Computed values

Within PBEsol, the band of the rock of CH3 bonded to Si (mixed with the antisymmetric Si-C stretch of CH3 bonded to Si; the 2nd highest in wavenumber of 3 such; 2 modes per cell) at the reacting site before the step O-SiMe3* + WF6 → O-WF5* + SiMe3F (earlier: SiMe3(NMe2) binds at O-H and loses NMe2 as HNMe2) on α-cristobalite SiO2(101) with 4.9 single silanols per nm² (1.6 nm² cell) (remark: such values missed their lab check in r2SCAN+rVV10) is found to have a harmonic freq. (intensity-weighted avg.) of 740 cm⁻¹.